(11-20)-oriented rhombohedral HgIn4As4Se surface (space group R3m), d_slab = 8.6 Å by AM05 -> CBM depth below vacuum 3.99 eV
Mg2Si (space group Fm-3m), (111) surface, 11.0 Å film by r2SCAN+rVV10 -> CBM depth below vacuum 2.64 eV
Tl5BiTe4 (space group C2/m), (100) surface, 9.6 Å film by r2SCAN -> CBM depth below vacuum 3.13 eV
rhombohedral CaI2 (space group R-3m), 2D form, thickness of 2 layers by r2SCAN+D3(BJ) -> CBM depth below vacuum 2.77 eV
(010)-oriented monoclinic SrLaCuSe3 surface (space group P21/m), d_slab = 6.2 Å by SG4 -> CBM depth below vacuum 3.05 eV
Ga4Se3S (space group Cm), sheet, 2 layers by rev-vdW-DF2 (remark: doubtful) -> CBM depth below vacuum 4.36 eV
monoclinic ZrSnSe4 (space group P21/m), 2D form, number of layers: 1 by rVV10 -> CBM depth below vacuum 5.40 eV
(100)-oriented tetragonal NaAcPb2S4 surface (space group I4/mmm), d_slab = 11.8 Å by HSEsol -> CBM depth below vacuum 2.57 eV